Computed values

crystal; space group; theory; remark; E_mix (ref. Mo2CrN3 and Mo2AlN3, both R32) [meV/atom]
rhombohedral AlCrMo4N6; R3, no. 146; GGA-PBE; doubtful: it includes the strain energy of another functional's geometry; -7.038